{"formula": "V_N–2F complex near the SiO2/GaN(1-100) interface", "case": "d_int = 0.5 Å (in GaN, from interface #1)", "xc": "r²SCAN", "remark": "one site in one model; includes a wider rearrangement of the stack; the carrier is trapped on other atoms nearby; its depth differs with its charge; not checked against measurements", "binding energy (positive if bound) relative to 2 separate atoms of interstitial F 5.2 Å into the GaN (Fermi level at the CBM of GaN) [eV]": 5.91}